DFT results

single Pd atom adsorbed on Ta(100) by r2SCAN+rVV10 -> distance to the nearest Ta atom (at the easiest hop's saddle) 2.53 Å, height above the clean surface's outermost atom (at the easiest hop's saddle) 2.05 Å, Bader charge (at the easiest hop's saddle) -0.79 e, magnitude of its Hirshfeld spin moment (at the easiest hop's saddle) 0.00 μB